{"formula": "hydroxylated wurtzite ZnO(0001) surface with 5.6 OH per nm² in bridge sites", "case": "surface O atom (bonded to H and 2 Zn; accepting an H bond from O; 0.1 Å above the adsorbate-free surface's top heavy atom) beside intact adsorbed SiH2I2, adsorbate coverage of 0.92 per nm²", "xc": "r2SCAN ΔSCF on r2SCAN+rVV10 geometries", "remark": "its lab check passed, but had no case like this; the slab has an unscreened polarization field; at best metastable, as a reacted form is lower; a bond of the surface opens", "O 1s final-state shift vs. the substrate line [eV]": 1.05}